Simulation summary

- CaMgSi2O6 with an amorphous structure, reaction Ca-O + H2 → Ca-H + H-O of one molecule with one Ca-O bond, at one 2.45 Å bond picked for a low product, with the attacked Ca bonded to 5 O, and the leaving O to 1 Si, 1 Mg and 1 Ca at angles of 98° and 137° to the bond, with the molecule beside it, before it reacts: r2SCAN+rVV10 (remark: a learned potential made the glass; other bonds change too) Ca(attacked)–O(leaving) distance 2.42 angstrom, internuclear distance r between the target calcium and the molecule's hydrogen atom that attacks it 3.54 angstrom, attacking hydrogen–transferred hydrogen separation 0.75 angstrom, distance of the transferred hydrogen atom from the leaving oxygen atom 5.70 angstrom